Computed values

| Crystal | Symmetry | Case | Theory | Remark | Isotropic ⁷³Ge hyperfine constant [MHz] | ⁷³Ge anisotropic hf coupling A_aniso (A∥ = A_iso + 2A_aniso) [MHz] |
|---|---|---|---|---|---|---|
| diamond-cubic germanium | Fd-3m, no. 227 | Mn substitutional (Mn_{Ge}), at the measured lattice, charge -2, spin 5/2, about Td symmetry, nucleus: Ge with 3 Ge at 2.43 to 2.44 Å and 1 Mn at 2.46 Å, 2.46 Å from the atom with the most spin, mean of 4 alike | HSE | the isotropic part lacks core polarization | 4.22 | 0.25 |